Simulation summary

Task: estimate the r²SCAN+SOC result for BaSrPdAg (Amm2, No. 38) (-1% biaxial strain in the (001) plane).
Answer: volume 31.0 Å³ per atom

Task: estimate the HISS result for La4O (Pm-3m) (-0.8% biaxial strain in the (110) plane).
Answer: density of states within about 0.2 eV of the Fermi level 0.992 states/eV per atom, energy relative to the unstrained cell 0.893 meV/atom and mean in-plane stress, positive in tension -0.680 GPa